Computed values

With r²SCAN, we obtain for Br₂Li₂ORb₂ (I4/mmm) (remark: doubtful) a hole conductivity effective mass (directional harmonic mean) of 4.791 m₀.
Calculations on BrCs₂N₃ (P4/mbm) with PBEsol yield a lowest zone-center optical phonon frequency (negative if imaginary) of 40.50 1/cm, an average ε∞ of 2.941, an isotropically averaged refractive index n(λ → ∞) of 1.715 and a Δn (ne − no) of -0.109.